Simulation summary

1. cubic AlMo3 (space group Pm-3n), Bi diffusion via vacancies, substitutional on the Mo site, paired with V_Mo: RPBE on r²SCAN geometries (remark: not checked against measurements) solute–vacancy binding energy (positive = attractive) 2.22 eV